First-principles data

| Compound | Space group | Case | Theory | Result |
|---|---|---|---|---|
| InGa4As2Sb3 | Cm | P_{Sb} (next to 4 Ga), 1 in 9 | DFT-r2SCAN | lattice constant a 7.327 Å; lattice constant b 21.20 Å; lattice constant c 4.220 Å; mean distance from the doped site to its 4 nearest neighbours 2.424 Å; change in volume per atom -2.329 % |
| Ga7P4As3 | Cm | - | DFT-r2SCAN | lattice constant a 6.795 Å; lattice constant b 3.918 Å; lattice constant c 22.51 Å |
| Y2CuAl3 | P3m1 | - | DFT-r2SCAN | lattice constant a 4.446 Å; lattice constant c 7.229 Å |
| Hf4MoC3N2 | R-3m | B substituting for N, 1 in 6 | DFT-r2SCAN | lattice constant a 3.230 Å; lattice constant c 39.24 Å; mean distance from the doped site to its 6 nearest neighbours 2.319 Å; change in volume per atom 1.070 % |
| CdSnAsSb | Cc | - | DFT-r2SCAN | lattice constant a 9.001 Å; lattice constant b 9.010 Å; lattice constant c 7.631 Å |
| Ta2W2Ir | I4/mmm | - | DFT-r2SCAN | lattice constant a 3.230 Å; lattice constant c 15.71 Å; density 18.68 g/cm³; mean distance to the nearest neighbour 2.758 Å; mean distance from W to its 14 nearest neighbours 2.957 Å |
| Y10In3Sn3 | P-62m | Bi_{Sn}, 1 in 6 | DFT-r2SCAN | lattice constant a 8.974 Å; lattice constant c 6.690 Å; mean distance from the doped site to its 11 nearest neighbours 3.427 Å; change in volume per atom 0.141 % |
| ordered Cd0.75Zn0.25O | Cmmm | - | DFT-r2SCAN | lattice constant a 6.528 Å; lattice constant b 9.162 Å; lattice constant c 3.278 Å |